Calculations on cubic titanium orthosilicate (F-43m, No. 216) (in the SnSiO<sub>4</sub> lattice) with rigid-ion Morse (force field) yield a G<sub>VRH</sub> of 37.29 GPa, a modulus of elasticity (Hill average) of 93.44 GPa, a second-order elastic constant C<sub>11</sub> of 94.20 GPa, a second-order elastic constant C<sub>12</sub> of 47.44 GPa, a second-order elastic constant C<sub>44</sub> of 51.00 GPa and a Voigt-Reuss-Hill Poisson ratio ν<sub>VRH</sub> of 0.253.
Calculations on Ba2FeSnO6 (Cmmm) with PET-OMat-S (machine-learned potential) (remark: doubtful) yield a G<sub>VRH</sub> of 79.24 GPa, a modulus of elasticity (Hill average) of 195.1 GPa, a structural energy difference relative to the P4/mmm form of 0.17 meV per atom, a Voigt-Reuss-Hill Poisson ratio ν<sub>VRH</sub> of 0.231, a polycrystalline longitudinal elastic wave velocity v<sub>l</sub> of 5.911 km/s and a transverse wave speed c<sub>T</sub> in a polycrystalline solid of 3.497 km/s.
Calculations on tetragonal ordered Zr<sub>0.5</sub>Hf<sub>0.5</sub>N (P4/mmm, No. 123) with PET-MAD-S 1.6 (machine-learned potential) yield a G<sub>VRH</sub> of 129.3 GPa, a modulus of elasticity (Hill average) of 323.9 GPa, a second-order elastic constant C<sub>11</sub> of 379.7 GPa, a second-order elastic constant C<sub>12</sub> of 199.1 GPa, a second-order elastic constant C<sub>13</sub> of 75.79 GPa and a second-order elastic constant C<sub>33</sub> of 504.4 GPa.
Calculations on monoclinic ordered InSe<sub>0.25</sub>S<sub>0.75</sub> (Pm, No. 6) with PET-OMAD-S+D3(BJ) (machine-learned potential) yield a G<sub>VRH</sub> of 20.82 GPa, a modulus of elasticity (Hill average) of 54.58 GPa, a Voigt-Reuss-Hill Poisson ratio ν<sub>VRH</sub> of 0.311, a polycrystalline longitudinal elastic wave velocity v<sub>l</sub> of 3.567 km/s, a transverse wave speed c<sub>T</sub> in a polycrystalline solid of 1.869 km/s and a Debye temperature from elastic wave velocities of 221.8 K.
Calculations on orthorhombic MoZr<sub>2</sub>TiSi<sub>8</sub> (Amm2, No. 38) with PET-OMAD-S (machine-learned potential) yield a G<sub>VRH</sub> of 84.64 GPa, a modulus of elasticity (Hill average) of 211.5 GPa, a Voigt-Reuss-Hill Poisson ratio ν<sub>VRH</sub> of 0.249, a polycrystalline longitudinal elastic wave velocity v<sub>l</sub> of 7.062 km/s, a transverse wave speed c<sub>T</sub> in a polycrystalline solid of 4.082 km/s and a Debye temperature from elastic wave velocities of 546.9 K.
Calculations on tetragonal W<sub>2</sub>PtAl<sub>5</sub> (P4/mmm, No. 123) with EAM (force field) yield a G<sub>VRH</sub> of 28.14 GPa, a modulus of elasticity (Hill average) of 78.42 GPa, a second-order elastic constant C<sub>11</sub> of 166.6 GPa, a second-order elastic constant C<sub>12</sub> of 145.9 GPa, a second-order elastic constant C<sub>13</sub> of 105.7 GPa and a second-order elastic constant C<sub>33</sub> of 118.5 GPa.
With PET-OMat-S (machine-learned potential), we obtain for monoclinic HfNb<sub>2</sub>N<sub>3</sub> (P2/m, No. 10) a G<sub>VRH</sub> of 96.42 GPa, a modulus of elasticity (Hill average) of 258.2 GPa, a Voigt-Reuss-Hill Poisson ratio ν<sub>VRH</sub> of 0.339, a polycrystalline longitudinal elastic wave velocity v<sub>l</sub> of 6.295 km/s, a transverse wave speed c<sub>T</sub> in a polycrystalline solid of 3.109 km/s and a Debye temperature from elastic wave velocities of 463.4 K.
With PET-MAD-S 1.6 (machine-learned potential), we obtain for monoclinic ordered AlP<sub>0.5</sub>As<sub>0.25</sub>Sb<sub>0.25</sub> (Cm, No. 8) (in the Ga<sub>4</sub>P<sub>2</sub>AsSb lattice) a G<sub>VRH</sub> of 38.23 GPa, a modulus of elasticity (Hill average) of 97.09 GPa, a Voigt-Reuss-Hill Poisson ratio ν<sub>VRH</sub> of 0.270, a polycrystalline longitudinal elastic wave velocity v<sub>l</sub> of 6.040 km/s, a transverse wave speed c<sub>T</sub> in a polycrystalline solid of 3.392 km/s and a Debye temperature from elastic wave velocities of 395.7 K.